Task: estimate the ωB97M-V//PBE0-D3(BJ) result for the gas-phase reaction W(OtBu)6 + H2O → W(OH)(OtBu)5 + tBuOH (remark: not checked against measurements).
Answer: enthalpy of reaction at 298 K 2.5 kJ/mol, reaction Gibbs free energy at 298 K and 1 bar -12 kJ/mol, reaction Gibbs free energy at 500 K and 1 bar -23 kJ/mol and reaction Gibbs free energy at 700 K and 1 bar -33 kJ/mol